Within transition-state theory on optB88-vdW//r²SCAN+rVV10, the reaction Ru(EtCp)(NC4H4) → Ru(EtCp)* + NC4H4* (Ru(EtCp)(NC4H4) = (ethylcyclopentadienyl)(pyrrolyl)ruthenium) at a full inhibitor layer of acetylacetone (enol) (bound by Hacac → C5H7O2* + ½ H2; 3.4 per nm²) on bare TiN(100) slab (1.78 nm² surface unit cell, gas-phase pressure of 10 Pa) (remark: not checked against measurements; a surface atom is drawn up, over an unknown barrier; from a constrained structure, not a true saddle; its electronic state is in doubt; the final products' energy is unknown; with estimated vibrations) is found to have a log10 of the net rate per site in s⁻¹ at 150 °C, for this reaction in the absence of competing ones of -71.2, a log10 of the net rate per site in s⁻¹ at 250 °C, for this reaction in the absence of competing ones of -57.8 and a log10 of the net rate per site in s⁻¹ at 350 °C, for this reaction in the absence of competing ones of -48.7.

The reaction [C6H4FN]H* + Hf(NMe2)4 → [C6H4FN]Hf(NMe2)3* + HNMe2 (Hf(NMe2)4 = tetrakis(dimethylamido)hafnium) at a full inhibitor layer of FC6H4NH2 (bound by FC6H4NH2 + OH* → C6H5NF* + H2O; 3.3 per nm²), less one molecule per cell, on a-HfO2 (6.7 OH/nm²) (surface cell area 1.19 nm²) was studied in ωB97M-V//r²SCAN+rVV10 (remark: not checked against measurements; one patch of a glass that a learned potential made), where its transition-state level, with the zero of energy at the separated reactants equals -0.26 eV and its energy barrier with respect to the adsorbed state equals 1.04 eV.

Within transition-state theory on optB88-vdW//r²SCAN+rVV10, the reaction [C7H5O2]* + HfCl4 → Cl* + [C7H5O2]HfCl3 at a full inhibitor layer of benzoic acid (bound by PhCOOH + OH* → C7H5O2* + H2O; 3.4 per nm²) on a-SiO2 (4.1 OH/nm²) (1.45 nm² surface unit cell, gas-phase pressure of 10 Pa) (remark: not checked against measurements; an unconfirmed saddle; one patch of a glass that a learned potential made; the slab has a lower form; with estimated vibrations) is found to have an Arrhenius activation energy of the reaction from the adsorbed state at 250 °C of 1.20 eV, a decadic logarithm of the rate coefficient in s⁻¹ for reaction out of the adsorbed state at 250 °C of 1.5, a log10(k_−1/s⁻¹) for the reverse step at 250 °C of 6.3 and a log10 of the reactive sticking probability at 250 °C of -6.3.

Tetrakis(dimethylamido)molybdenum adsorbed on a full inhibitor layer of butanethiol (bound by BuSH → C4H9S* + ½ H2; 6.1 per nm²) on bare W(110) (1.48 nm² cell, gas at 10 Pa) was studied in transition-state theory on r²SCAN+rVV10 (remark: not checked against measurements; with estimated vibrations), where its log10(equilibrium coverage) of the molecularly adsorbed species at 250 °C, as a fraction of sites and with reactions neglected equals -11.2.

The reaction Ru(tmm)(CO)3 → C7H5O3Ru* + H* (by C-H scission; Ru(tmm)(CO)3 = tricarbonyl(trimethylenemethane)ruthenium) at a full inhibitor layer of acetone (bound by acetone → C3H5O* + ½ H2; 4.4 per nm²), less one molecule per cell, on clean ruthenium (0001) surface (surface cell area 1.57 nm²) was studied in optB88-vdW//r²SCAN+rVV10 (remark: not checked against measurements; no path to this product was searched; the inhibitors move aside, over an unknown barrier), where its ΔE_rxn (separated reactants → adsorbed products) equals -2.02 eV.